First-principles data

Calculations on substitutional Cr on the In site in InAl$_3$P$_4$ [P-43m] (ordered alloy) with r²SCAN with HSE06 band edges (remark: less sure for a partly filled d or f shell; a charge may not be stable; the host's gap may be too narrow; this method missed its lab check) yield a (-2/-1) CTL above the VBM of 2.25 eV and a (-2/-1) CTL below the CBM of 0.15 eV.